Calculated properties

α-cristobalite SiO2(101) with 4.9 single silanols per nm², surface O atom (bonded to Si, and to Mo of the adsorbate; 0.1 Å above the adsorbate-free surface's top heavy atom) beside the adsorbed product of the step O-MoOCl3* + H2S → O-MoOCl2(SH)* + HCl (earlier: MoOCl4 binds at O-H and loses Cl as HCl), coverage 0.61 per nm² | r2SCAN ΔSCF on r2SCAN+rVV10 geometries (remark: its lab check passed, but had no case like this; the product may have lower forms) | O 1s XPS shift due to initial-state effects, measured from the substrate's own peak 1.36 eV
hydroxylated monoclinic HfO2(-111), with 2.3 terminal OH and 2.3 bridging OH per nm², O atom (in C6H18HfN3O3; bonded to C, O and Hf) of the adsorbed product of the step O-Hf(NMe2)3* + O3 → O-Hf(NMe2)2(NMeCH2-OOOH)* (earlier: Hf(NMe2)4 binds at O-H and loses NMe2 as HNMe2), coverage 0.76 per nm² | r2SCAN ΔSCF on r2SCAN+rVV10 geometries (remark: not checked against measurements; the product may have lower forms) | O 1s initial-state shift vs O bound to O in gaseous O3 -0.74 eV
clean amorphous InGaZnO4 surface, O atom (bonded to O, In and Zn of the surface) of adsorbed atomic O, coverage 0.86 per nm² | r2SCAN ΔSCF on r2SCAN+rVV10 geometries (remark: its lab check passed, but had no case like this; one small patch, and a learned potential made the glass; a bond of the surface opens) | O 1s XPS shift due to initial-state effects, measured from the substrate's own peak 1.92 eV
hydroxylated α-Al2O3(0001) (15.3 bridging OH/nm²), O atom (bonded to Mo; accepting an H bond from O) of intact adsorbed MoOCl4, coverage 0.73 per nm² | r2SCAN ΔSCF on r2SCAN+rVV10 geometries (remark: not checked against measurements; a bond of the surface opens) | initial-state component of the O 1s binding energy shift with respect to O bound to Mo in gaseous MoOCl4 -1.96 eV
fully CH3-functionalized Si(111), one CH3 per top-layer atom, O atom (in H2O, which has no bond to the surface; bonded to 2 H) of reacted H2O2 (split into H2O (with no bond to the surface) and O (on Si)), coverage 0.87 per nm² | r2SCAN ΔSCF on r2SCAN+rVV10 geometries (remark: not checked against measurements; other products may be lower) | initial-state part of the O 1s shift (relative to O bonded to H and O in gaseous H2O2) -1.77 eV